First-principles data

Q: What does transition-state theory on rev-vdW-DF2//r²SCAN+rVV10 give for the reaction RuEt(CO)2* + H2 → RuH(CO)2* + C2H6 on methylated amorphous SiO2 (a model of SiOCH), with 2.8 Si-CH3 and 1.4 OH per nm², carrying the product of O-H* + RuCpEt(CO)2 → O-RuEt(CO)2* + CpH (10 Pa gas pressure, 1.45 nm² cell) (remark: not checked against measurements; one patch of a glass that a learned potential made; the adsorbed molecule has a nearly broken bond; the slab may have a lower form)?
A: The log10 of the site-normalized net reaction rate in s⁻¹ at 150 °C, with competing channels neglected is 0.2, the log10 of the site-normalized net reaction rate in s⁻¹ at 250 °C, with competing channels neglected is 0.5, the log10 of the site-normalized net reaction rate in s⁻¹ at 350 °C, with competing channels neglected is 0.7 and the log10 of the site-normalized net reaction rate in s⁻¹ at 450 °C, with competing channels neglected is 0.8.